Simulation summary

At the vdW-DF2 level, TiHf2NbO8 (Cmm2) (remark: doubtful: it includes the strain energy of another functional's geometry) shows a formation energy of -3.38 eV/atom.